{"formula": "(001) monoclinic PtPdTe4 surface", "sg": "P21/c", "case": "13.3 Å slab", "xc": "PBEsol", "mean NN distance [Å]": 2.684, "slab thickness between the outermost nuclei [Å]": 11.65, "separation of the closest pair of atoms [Å]": 2.642}